Within vdW-DF3-opt1, monoclinic YBiSe2F2 (Pm) is found to have a BiSeF–YSeF mixing energy (P3m1 endmembers as reference) of -8.840 meV/atom.